First-principles data

an O vacancy with added 2 F near the interface of amorphous SiO2 on amorphous InGaZnO4, 6.3 Å into the amorphous InGaZnO4 from interface 2 | r2SCAN meta-GGA (remark: one site in one model; an unsure charge correction; a lower structure may be missing; its depth differs with its charge; not checked against measurements) | binding energy (positive if bound) relative to 2 separate atoms of interstitial F 5.1 Å into the amorphous InGaZnO4 (Fermi level at the VBM of amorphous InGaZnO4) 1.92 eV | binding energy (positive if bound) relative to 2 separate atoms of interstitial F 5.1 Å into the amorphous InGaZnO4 (Fermi level at mid-gap of amorphous InGaZnO4) 1.92 eV | binding energy (positive if bound) relative to 2 separate atoms of interstitial F 5.1 Å into the amorphous InGaZnO4 (Fermi level at the CBM of amorphous InGaZnO4) 1.92 eV